First-principles data

trigonal VInRbBr6 (P-31c) / r2SCAN+U+rVV10 / mean electron mass 1.10 electron masses
monoclinic Ga8Ag2Pt (C2/m) / r2SCAN meta-GGA / absorption of a small sphere in water (400 to 700 nm) 9.1 μm²/μm³ / absorption of a small sphere in water (700 to 1350 nm) 2.8 μm²/μm³
cubic LaRaLiTeO6 (F-43m) / r2SCAN meta-GGA / electron density of states mass 12 m_e / effective density of conduction states at 300 K 1.1e+21 per cm³ / distance to the next conduction band 0.00 eV / hole mass 2.8 m_e / hole density of states mass 11 m_e / effective density of valence states at 300 K 9.2e+20 per cm³
trigonal LaScAs2O8 (P-3m1) / HSE06 hybrid DFT / calculated band gap 5.66 eV